Simulation summary

formula; space group; method; real part of the dielectric function at 633 nm; ε″(633 nm)
rhombohedral Fe4Co3; R3m, rhombohedral; DFT-r2SCAN; -3.2; 18
monoclinic Hf6CO; C2/m, monoclinic; DFT-r2SCAN; 0.64; 20
IrPdAl4; C2/m; DFT-r2SCAN; 10; 18
hexagonal Ti3RhIr2Ga3; P-62m, hexagonal; DFT-r2SCAN; 13; 34
La4P3S; Cmmm; r2SCAN+rVV10; 8.8; 5.1
orthorhombic NbRh3Zn2; Cmmm, orthorhombic; DFT-r2SCAN; 12; 19
Sc2AuSi3; Fmmm; DFT-r2SCAN; 6.8; 23
monoclinic Rh6Pt; C2/m, monoclinic; DFT-r2SCAN; -38; 31
tetragonal Mg2NiIr3Si4; P-4m2, tetragonal; DFT-r2SCAN; -3.2; 21
tetragonal Hf3Pd5; P4/mmm, tetragonal; DFT-r2SCAN; 4.2; 8.1
monoclinic Y3Rh4In7; C2/m, monoclinic; DFT-r2SCAN; -6.3; 19
orthorhombic ScPt2Ge; Cmcm, orthorhombic; DFT-r2SCAN; 11; 21
tetragonal BaY2Ag3; P4/mmm, tetragonal; DFT-r2SCAN; -0.85; 4.7
hexagonal Mg3IrPd2Ga3; P-62m, hexagonal; DFT-r2SCAN; -12; 14
monoclinic Au5Zn2Ga2; C2/m, monoclinic; DFT-r2SCAN; -14; 19
IrPt5; Cmmm; DFT-r2SCAN; -25; 25